Simulation summary

Ba₃In₂O₅Se (P4/mmm)
functional: r2SCAN + spin-orbit coupling
remark: The undoped crystal's own electrons and holes change the coefficient by 10 μV/K or more up to 10¹⁹ per cm³ at 900 K, and the second set's often at heavier doping and lower temperature too. Those values hang on the gap, and on giving electrons and holes the same relaxation time. r2SCAN usually makes a gap too narrow. HSE06 gives these bands a gap of 1.31 eV
n_i at 600 K: 1.6e+16 cm⁻³
n_i at 900 K: 4e+17 cm⁻³

YWN₃ (Ama2)
functional: r2SCAN + spin-orbit coupling
n_i at 900 K: 5.8e+15 cm⁻³

HoB₂C₂ (P4/mbm)
functional: r2SCAN + spin-orbit coupling
remark: The undoped crystal's own electrons and holes change the coefficient by 10 μV/K or more up to 10²¹ per cm³ at 300 K, up to 10²¹ at 600 K and up to 10²¹ at 900 K, and the second set's often at heavier doping and lower temperature too. Those values, of which some even have their sign reversed, hang on the overlap, and on giving electrons and holes the same relaxation time. r2SCAN can close a real gap. In the DFT code and without spin-orbit coupling, HSE06 gives these bands no gap
n_i at 300 K: 3.5e+21 cm⁻³
n_i at 600 K: 3.5e+21 cm⁻³
n_i at 900 K: 3.6e+21 cm⁻³

Al₂GeSe (I-42d)
functional: r2SCAN + spin-orbit coupling
n_i at 900 K: 1.3e+16 cm⁻³

SiAsS3 (C2/m)
functional: r2SCAN + spin-orbit coupling
n_i at 900 K: 2.6e+15 cm⁻³

ErAgGe (P-62m)
functional: r2SCAN + spin-orbit coupling
remark: The undoped crystal's own electrons and holes change the coefficient by 10 μV/K or more up to 10²⁰ per cm³ at 300 K, up to 10²¹ at 600 K and up to 10²¹ at 900 K, and the second set's often at heavier doping and lower temperature too. Those values, of which some even have their sign reversed, hang on the overlap, and on giving electrons and holes the same relaxation time. r2SCAN can close a real gap. In the DFT code and without spin-orbit coupling, HSE06 gives these bands no gap
n_i at 300 K: 1.7e+20 cm⁻³
n_i at 600 K: 2.4e+20 cm⁻³
n_i at 900 K: 3.2e+20 cm⁻³

BaAu₂P₄ (Fddd)
functional: HSE06 + spin-orbit coupling
n_i at 600 K: 7.3e+16 cm⁻³
n_i at 900 K: 1.6e+18 cm⁻³

AuGe₂S₂ (C2/m)
functional: r2SCAN + spin-orbit coupling
remark: The undoped crystal's own electrons and holes change the coefficient by 10 μV/K or more up to 10²¹ per cm³ at 300 K, up to 10²¹ at 600 K and up to 10²¹ at 900 K, and the second set's often at heavier doping and lower temperature too. Those values hang on the overlap, and on giving electrons and holes the same relaxation time. r2SCAN can close a real gap. HSE06 gives these bands no gap
n_i at 300 K: 1.1e+21 cm⁻³
n_i at 600 K: 1.2e+21 cm⁻³
n_i at 900 K: 1.2e+21 cm⁻³

high-pressure δ-V₂O₅
functional: r2SCAN + spin-orbit coupling
n_i at 900 K: 2.4e+16 cm⁻³

K2Pb2O3 (I213)
functional: HSE06 + spin-orbit coupling
n_i at 900 K: 5e+14 cm⁻³

FeSe2 (Pa-3)
functional: r2SCAN + spin-orbit coupling
remark: The undoped crystal's own electrons and holes change the coefficient by 10 μV/K or more up to 10¹⁸ per cm³ at 300 K, up to 10²⁰ at 600 K and up to 10²¹ at 900 K, and the second set's often at heavier doping and lower temperature too. Those values, of which some even have their sign reversed, hang on the gap, and on giving electrons and holes the same relaxation time. r2SCAN usually makes a gap too narrow. HSE06 gives these bands a gap of 1.55 eV; The holes are so heavy that they may hop rather than move in bands, which the calculation assumes
n_i at 300 K: 1.6e+16 cm⁻³
n_i at 600 K: 3.8e+18 cm⁻³
n_i at 900 K: 2.8e+19 cm⁻³

Hf2TiPd4As4 (Pm)
functional: HSE06 + spin-orbit coupling
n_i at 300 K: 1.1e+20 cm⁻³
n_i at 600 K: 1.7e+20 cm⁻³
n_i at 900 K: 2.5e+20 cm⁻³

Ag₂As₃ (C2/m)
functional: HSE06 + spin-orbit coupling
n_i at 600 K: 7.2e+16 cm⁻³
n_i at 900 K: 1.5e+18 cm⁻³

Pt₂NiGe (Fmmm)
functional: r2SCAN + spin-orbit coupling
remark: The undoped crystal's own electrons and holes change the coefficient by 10 μV/K or more up to 10²¹ per cm³ at 300 K, up to 10²¹ at 600 K and up to 10²¹ at 900 K, and the second set's often at heavier doping and lower temperature too. Those values, of which some even have their sign reversed, hang on the overlap, and on giving electrons and holes the same relaxation time. HSE06 gives these bands no gap
n_i at 300 K: 5.3e+20 cm⁻³
n_i at 600 K: 8.1e+20 cm⁻³
n_i at 900 K: 1.2e+21 cm⁻³

CaF2-type UN₂
functional: r2SCAN + spin-orbit coupling
remark: The undoped crystal's own electrons and holes change the coefficient by 10 μV/K or more up to 10¹⁸ per cm³ at 600 K and up to 10²⁰ at 900 K, and the second set's often at heavier doping and lower temperature too. Those values hang on the gap, and on giving electrons and holes the same relaxation time. r2SCAN usually makes a gap too narrow. HSE06 gives these bands a gap of 1.35 eV
n_i at 600 K: 7.1e+17 cm⁻³
n_i at 900 K: 1.7e+19 cm⁻³

Cu₂HgSnSe₂S₂ (Fmm2)
functional: r2SCAN + spin-orbit coupling
remark: The undoped crystal's own electrons and holes change the coefficient by 10 μV/K or more up to 10¹⁹ per cm³ at 300 K, up to 10²⁰ at 600 K and up to 10²⁰ at 900 K, and the second set's often at heavier doping and lower temperature too. Those values, of which some even have their sign reversed, hang on the gap, and on giving electrons and holes the same relaxation time. r2SCAN usually makes a gap too narrow. HSE06 gives these bands a gap of 0.54 eV
n_i at 300 K: 1.6e+18 cm⁻³
n_i at 600 K: 9e+18 cm⁻³
n_i at 900 K: 2.5e+19 cm⁻³

Ag3Sn2Si3P6 (I-43m)
functional: r2SCAN + spin-orbit coupling
remark: The undoped crystal's own electrons and holes change the coefficient by 10 μV/K or more up to 10¹⁸ per cm³ at 300 K, up to 10¹⁹ at 600 K and up to 10²⁰ at 900 K, and the second set's often at heavier doping and lower temperature too. Those values, of which some even have their sign reversed, hang on the gap, and on giving electrons and holes the same relaxation time. r2SCAN usually makes a gap too narrow. HSE06 gives these bands a gap of 0.49 eV
n_i at 300 K: 9.9e+16 cm⁻³
n_i at 600 K: 7.9e+18 cm⁻³
n_i at 900 K: 4.3e+19 cm⁻³

AgScHfS4 (Imma)
functional: r2SCAN + spin-orbit coupling
remark: The undoped crystal's own electrons and holes change the coefficient by 10 μV/K or more up to 10¹⁸ per cm³ at 900 K, and the second set's often at heavier doping and lower temperature too. Those values hang on the gap, and on giving electrons and holes the same relaxation time. r2SCAN usually makes a gap too narrow. HSE06 gives these bands a gap of 1.55 eV
n_i at 600 K: 3.7e+15 cm⁻³
n_i at 900 K: 2.1e+17 cm⁻³

suredaite (PbSnS₃)
functional: HSE06 + spin-orbit coupling
n_i at 900 K: 1e+16 cm⁻³

Ti₂Sn (P6₃/mmc)
functional: HSE06 + spin-orbit coupling
n_i at 300 K: 9.7e+19 cm⁻³
n_i at 600 K: 3e+20 cm⁻³
n_i at 900 K: 6.2e+20 cm⁻³

Zr₂N₂S (P-3m1)
functional: HSE06 + spin-orbit coupling
n_i at 900 K: 6.5e+15 cm⁻³

Ag3P11 (Cm)
functional: HSE06 + spin-orbit coupling
n_i at 900 K: 1.2e+16 cm⁻³

BaTe (Pm-3m)
functional: r2SCAN + spin-orbit coupling
remark: The undoped crystal's own electrons and holes change the coefficient by 10 μV/K or more up to 10¹⁸ per cm³ at 900 K, and the second set's often at heavier doping and lower temperature too. Those values hang on the gap, and on giving electrons and holes the same relaxation time. r2SCAN usually makes a gap too narrow. HSE06 gives these bands a gap of 1.42 eV
n_i at 600 K: 1.2e+15 cm⁻³
n_i at 900 K: 9.3e+16 cm⁻³

SrPdPt₂O₆ (Cmmm)
functional: r2SCAN + spin-orbit coupling
remark: The undoped crystal's own electrons and holes change the coefficient by 10 μV/K or more up to 10¹⁸ per cm³ at 300 K, up to 10²⁰ at 600 K and up to 10²⁰ at 900 K, and the second set's often at heavier doping and lower temperature too. Those values hang on the gap, and on giving electrons and holes the same relaxation time. r2SCAN usually makes a gap too narrow. HSE06 gives these bands a gap of 1.67 eV
n_i at 300 K: 8.3e+16 cm⁻³
n_i at 600 K: 1e+19 cm⁻³
n_i at 900 K: 6.5e+19 cm⁻³

AgBiSeS (P6₃mc)
functional: HSE06 + spin-orbit coupling
n_i at 600 K: 2.7e+16 cm⁻³
n_i at 900 K: 8.4e+17 cm⁻³

Ag₂ZnSnS₄ (I-42m)
functional: HSE06 + spin-orbit coupling
n_i at 900 K: 1.2e+16 cm⁻³

ZnGa₂Te₄ (P-42m)
functional: HSE06 + spin-orbit coupling
n_i at 600 K: 7.4e+14 cm⁻³
n_i at 900 K: 5.6e+16 cm⁻³

W₃Se₂S₄ (P3m1)
functional: r2SCAN + spin-orbit coupling
remark: The undoped crystal's own electrons and holes change the coefficient by 10 μV/K or more up to 10¹⁹ per cm³ at 900 K, and the second set's often at heavier doping and lower temperature too. Those values hang on the gap, and on giving electrons and holes the same relaxation time. r2SCAN usually makes a gap too narrow. HSE06 gives these bands a gap of 1.06 eV
n_i at 600 K: 3.2e+16 cm⁻³
n_i at 900 K: 8e+17 cm⁻³

BaLaAuTeSe₂ (Cmcm)
functional: r2SCAN + spin-orbit coupling
n_i at 900 K: 2.7e+16 cm⁻³

Ag2CdSiS4 (Pmn21)
functional: r2SCAN + spin-orbit coupling
n_i at 900 K: 3.7e+15 cm⁻³

half-Heusler ErAuSn (F-43m)
functional: hybrid DFT (HSE06)
n_i at 300 K: 7.1e+17 cm⁻³
n_i at 600 K: 1.2e+19 cm⁻³
n_i at 900 K: 3.9e+19 cm⁻³

GeRuS (Pmn2₁)
functional: HSE06 + spin-orbit coupling
n_i at 900 K: 6.9e+16 cm⁻³